Calculated properties

compound  space group  functional  volume per atom [Å³ per atom]
Y8AsPS4  Amm2  PBEsol  22.4